[MnF3(OH)(H2O)2]²⁻ anion in water, sextet state, octahedral geometry | B3LYP-D4/C-PCM with 12 explicit outer waters | average manganese–fluorine bond length 2.124 Å | d_avg(Mn–OH) 2.120 Å | d_avg(Mn–OH₂) 2.400 Å | number of H-bonds donated to outer-shell waters 4 | number of H-bonds accepted from outer-shell waters 11